DFT results

| Formula | Space group | System | Method | Remark | Result |
|---|---|---|---|---|---|
| palladium ditelluride(10-10) slab | No. 164 | 14.1 Å thick | DFT-PBE | - | density of states within about 0.2 eV of the Fermi level 0.390 states/eV per atom |
| potassium(111) slab | No. 229 | 16.8 Å thick | PBE+D2 | - | density of states within about 0.2 eV of the Fermi level 0.896 states/eV per atom |
| Fe2Ni(010) slab | No. 71 | 6.8 Å thick | DFT-r2SCAN | - | density of states within about 0.2 eV of the Fermi level 0.787 states/eV per atom; spin polarisation near the Fermi level -61.78 %; largest spin moment on one atom 3.048 μB |
| CSi3 | R3m | (11-20) surface, 4.9 Å film | DFT-PBE | - | density of states within about 0.2 eV of the Fermi level 0.358 states/eV per atom |
| Co2CSe | No. 31 | - | DFT-PBE | - | density of states within about 0.2 eV of the Fermi level 0.684 states/eV per atom |
| TaMoN2 | P-3m1 | - | DFT-PBEsol | - | density of states within about 0.2 eV of the Fermi level 0.383 states/eV per atom; mean Fermi velocity 6.307 10⁵ m/s |
| rhombohedral antimony(11-20) slab | No. 166 | 8.7 Å thick | DFT-PBEsol | doubtful | density of states within about 0.2 eV of the Fermi level 0.200 states/eV per atom |
| orthorhombic chromium monoboride(001) slab | - | 10.1 Å thick | DFT (LDA) | doubtful | density of states within about 0.2 eV of the Fermi level 0.894 states/eV per atom |